First-principles data

[r2SCAN+rVV10] monolayer SiSe (SnS type), homogeneous ferroelectric switching, lattice constants fixed, s the path length over all atoms (remark: not checked against measurements; the gap closes away from the polar form, so it's sensitive to the k-mesh; the gap closes, so it's sensitive to the k-mesh): energy relative to the start at s = 0.4 Å = 352.4 meV per 4-atom cell, energy relative to the start at s = 0.8 Å = 732.4 meV per 4-atom cell, energy relative to the start at s = 1.26 Å = 453.9 meV per 4-atom cell, energy relative to the start at s = 1.61 Å = 352.3 meV per 4-atom cell, energy relative to the start at s = 2 Å = 326.1 meV per 4-atom cell